First-principles data

At the TASK level, orthorhombic GaPbBO4 in #62 shows an electron band mass of 0.83 mₑ.
When unstrained K4OBr2 (anti-K2NiF4 type, I4/mmm) is measured, a = 5.145, c = 16.527 Å. At the r2SCAN level, anti-K2NiF4-type K4OBr2 (+3% uniaxial strain along [110]) shows a unit-cell edge length a of 5.192 Å, a length of lattice vector c of 16.46 Å, a calculated density of 2.488 g/cc, an average nearest-neighbor distance of 2.783 Å, a shortest Br–neighbor distance in the first coordination shell of 3.321 Å and a longest Br–X distance (X = first-shell neighbor) of 3.753 Å.
According to PBEsol, orthorhombic Hf4C3N in #65 has a volume per atom of 12 Å³/atom.
At the r2SCAN level, tetragonal Pd-Ni-In compound PdNi2In in #119 shows an electronic density of states near the Fermi level (within about 0.2 eV) of 1.216 states/eV per atom and a ⟨v_F⟩ of 2.203 10⁵ m/s.
According to PBEsol, tetragonal calcium iron lead oxide Ca2FePbO6 in #87 (on the lattice of Sr2FePbO6) has an average nearest-neighbor distance of 2.042 Å and an average distance from the Ca site to its 8 nearest neighbors of 2.639 Å.
According to r2SCAN+D3(BJ), orthorhombic C6H2Br2N2O in #19 has a hole effective mass (harmonic mean over directions) of 5.253 mₑ.
According to HSE06+D3, beta-KrF2 has a theoretical direct band gap of 5.498 eV and a hole effective mass (harmonic mean over directions) of 2.309 mₑ.
As measured, BaNb7O9 (P4/mmm) has a = 4.195, c = 12.426 Å (X-ray diffraction). According to r2SCAN, BaNb7O9 in P4/mmm has a unit-cell edge length a of 4.201 Å, a length of lattice vector c of 12.44 Å, a calculated density of 7.043 g/cc and an average nearest-neighbor distance of 2.141 Å.